DFT results

[rev-vdW-DF2] Sn in place of one Si atom 5.1 Å below the Si/Ti-terminated Ti5Si3(0001) surface: height of Sn relative to the top atomic plane of the clean surface = -5.08 Å, off-site displacement of Sn = 0.05 Å, r(Sn–nearest Ti) = 2.66 Å, r(Sn–nearest Si) = 3.00 Å, Bader charge of the tin atom = -1.32 e, maximum relaxation distance of any host atom = 0.19 Å